Q: What does HSEsol give for Cu2NiLa (R3m)?
A: The calculated band gap is 0.0 eV.

Q: What does DFT-HSE06 give for Pt4IrCo (C2/m)?
A: The calculated band gap is 0.0 eV.

Task: estimate the HSEsol result for Sb4SeTe5 (C2/m).
Answer: calculated band gap 0.2 eV

Task: estimate the GW (G0W0@r2SCAN) result for HfZnN2 (P3m1) (+4.5% uniaxial deformation along [0001]).
Answer: calculated band gap 3.0 eV

Q: What does PBEsol+SOC give for W2Cr3Mo (Amm2)?
A: The calculated band gap is 0.0 eV.

Q: What does AM05 give for Zn3Rh3Ir3VTa2 (Imm2)?
A: The calculated band gap is 0.0 eV.

Task: estimate the r2SCAN+rVV10 result for FrCs4HBr4 (I4/m) (-1.5% uniaxial strain along [100]).
Answer: calculated band gap 3.4 eV

Task: estimate the HISS result for Lu2TeSeH2 (P-6m2) (SL with (m, n) = (2, 2)).
Answer: calculated band gap 2.4 eV